First-principles data

We ran DFT-r2SCAN on an O atom (bonded to 2 Ga and 1 Zn; 3.51 Å from the defect) at an O vacancy holding one H (charge +1; as H on metal; the missing O was bonded to 1 In, 1 Ga and 1 Zn; nearest metals Ga at 2.0 Å, Zn at 2.3 Å, In at 2.7 Å, Zn at 3.3 Å and Zn at 3.5 Å) in amorphous phase of In-Ga-Zn-O with 1:3:6 cation stoichiometry (remark: such values missed their lab check; a learned potential made the glass; includes a lasting rearrangement of the glass) and found that its oxygen-17 quadrupolar coupling C_Q is 5.08 MHz and its electric-field-gradient (EFG) asymmetry η is 0.45. We ran DFT-r2SCAN on a freestanding nanowire (growth direction [10$\bar{1}$0], diameter 1.19 nm) of tungsten carbide (WC) (P$\bar{6}$m2) (54 atoms per unit cell, composition W$_{27}$C$_{27}$) (remark: magnetic here, unlike the bulk, perhaps spuriously) and found that its largest atomic moment, m$_{max}$ is 0.25 μB, its lowest site magnetic moment (largest moment taken as positive) is -0.02 μB and its signed sum of atomic magnetic moments in the 54-atom cell is 1.10 μB.